MnIn2SnCl6 (space group R-3) by HSE06 -> theoretical electronic band gap 3.2 eV